C on N's site near the interface of Al2O3 on GaN(0001), 1.5 Å into the GaN from interface 1, the Ga face, (0001), of GaN against Al2O3; HISS (remark: one site in one model; a metastable level in HSE06; includes a wider rearrangement of the stack; the same calculation in HSE06 missed its lab check); Fermi level position above the GaN VBM where the stable charge state changes between +2 and +1: 1.69 eV
V_Ga near the interface of HfO<sub>2</sub> with the (0001) face of GaN, 6.1 Å into the GaN from interface 1, the Ga face, (0001), of GaN against HfO2, at a site bonded to 4 N; r²SCAN (remark: one site in one model; a metastable level in HSE06; the defect moves or rebonds away from this site; the same calculation in HSE06 missed its lab check); Fermi level position above the GaN VBM where the stable charge state changes between +3 and +2: 0.55 eV
F-decorated N vacancy near the interface of Al<sub>0.25</sub>Ga<sub>0.75</sub>N grown pseudomorphically on GaN(0001), 1.0 Å into the Al0.25Ga0.75N from interface 1, the Ga face, (0001), of GaN against Al0.25Ga0.75N; r²SCAN (remark: one site in one model; the same calculation in HSE06 missed its lab check); Fermi level position above the GaN VBM where the stable charge state changes between +2 and 0: 2.16 eV
near-interface N vacancy in SiO<sub>2</sub>/GaN(1-100), 3.3 Å into the GaN from interface 1, at a site bonded to 4 Ga; HSE06 (remark: one site in one model; this method missed its lab check); Fermi level position above the GaN VBM where the stable charge state changes between +3 and +1: 0.58 eV; (+3/+1) charge transition level below the CBM of GaN: 2.63 eV; E(+3/+1) − E<sub>V</sub>, with E<sub>V</sub> of amorphous SiO<sub>2</sub>: 1.47 eV; E<sub>CBM</sub>(a-SiO<sub>2</sub>) − ε(+3/+1): 6.00 eV; Fermi level position above the GaN VBM where the stable charge state changes between +1 and 0: 3.03 eV; (+1/0) charge transition level below the CBM of GaN: 0.18 eV
near-interface O vacancy in Al<sub>2</sub>SiO<sub>5</sub>/GaN(0001), 0.8 Å into the amorphous Al2SiO5 from interface 1, the Ga face, (0001), of GaN against Al2SiO5, at a site bonded to 2 Al + 1 Ga; HISS (remark: one site in one model; the same calculation in HSE06 missed its lab check); Fermi level position above the GaN VBM where the stable charge state changes between +1 and 0: 3.28 eV
interstitial H near the interface of Si3N4 on the polar faces of GaN, 3.7 Å into the GaN from interface 1, the Ga face, (0001), of GaN against Si3N4, bonded to 1 N at charge +1, bonded to 2 Ga at charge -1; r²SCAN (remark: one site in one model; one charge is only metastable; the H stays a proton, with its electrons on the stack's own atoms; the same calculation in HSE06 missed its lab check); Fermi level position above the GaN VBM where the stable charge state changes between +1 and 0: 2.61 eV
interstitial H near the interface of pseudomorphic Al0.5Ga0.5N on GaN(0001), 2.7 Å into the GaN from interface 1, the Ga face, (0001), of GaN against Al0.5Ga0.5N, bonded to 1 N at charge +1, bonded to 3 Ga at charge -1; HSE06 (remark: one site in one model; one charge is only metastable; its depth differs with its charge; this method missed its lab check); Fermi level position above the GaN VBM where the stable charge state changes between +1 and 0: 3.78 eV; (+1/0) charge transition level below the CBM of GaN: -0.57 eV; Fermi level position above the Al<sub>0.5</sub>Ga<sub>0.5</sub>N VBM where the stable charge state changes between +1 and 0: 4.18 eV; (+1/0) charge transition level below the CBM of Al<sub>0.5</sub>Ga<sub>0.5</sub>N: -0.04 eV